monoclinic zirconium dioxide (P2_1/c, #14), (Cl_O–Ta_Zr) defect complex, charge -1, spin 1/2, on the O site with 3 Zr at a mean 2.09 Å, about C1 symmetry, nucleus: Cl with 1 Ta at 2.39 Å, 2 Zr at 2.45 to 2.60 Å and 3 O at 2.62 to 2.73 Å, part of the defect, 2.39 Å from the atom with the most spin
functional: DFT-HSE06
remark: this charge is never the stable one; the isotropic part lacks core polarization; in a test radical the isotropic part was over 25% off the all-electron value
³⁵Cl A-tensor eigenvalue with the smallest absolute value: 0.40 MHz
³⁵Cl A-tensor eigenvalue with the middle absolute value: 0.81 MHz
³⁵Cl principal hyperfine coupling constant of largest magnitude: -2.13 MHz